amorphous InGaZnO4 of low density (5.53 g/cm³), Zn atom (bonded to 4 O; 3.86 Å from the defect) at an O vacancy holding two H (charge +2; as one H on metal and a hydroxyl; the missing O was bonded to 4 In; nearest metals In at 2.3 Å, In at 2.3 Å, In at 2.3 Å, In at 2.6 Å and Ga at 3.6 Å)
functional: r2SCAN
remark: such values missed their lab check; a learned potential made the glass; the sign means little, as η is near 1
⁶⁷Zn NQCC (C_Q): -21.0 MHz
asymmetry parameter η of the electric field gradient tensor: 0.94